Au4Ga2Sn5 (space group C2/m, No. 12); r2SCAN; V_zz(Ga): -2.96 ×10²¹ V/m²; η of the EFG at Ga: 0.65; magnitude of e²qQ/h at the Ga site: 12.3 MHz; highest nuclear quadrupole resonance frequency of gallium: 6.55 MHz
MgNa2Se6Sn2 (space group C2/m, No. 12); r²SCAN+rVV10; V_zz(Na): -0.30 ×10²¹ V/m²; η of the EFG at Na: 0.76; magnitude of e²qQ/h at the Na site: 0.761 MHz; highest nuclear quadrupole resonance frequency of sodium: 0.415 MHz; V_zz(Mg): -0.39 ×10²¹ V/m²; η of the EFG at Mg: 0.09